initially clean TiN(100) with 5.6 O atoms added per nm², recoil ejection of TiO2 from the surface, outward-normal kick to the whole TiO2 group incl. shared ligands, 2 Ti-N and 2 O-Ti bonds to the surface, Ti 1.04 Å below the highest atom, 0.71 nm² cell, 0 K by r²SCAN molecular dynamics (remark: not checked against measurements) → estimated outward kinetic energy E_k retained by TiO2 after ejection by a recoil of 16.89 eV 1.09 eV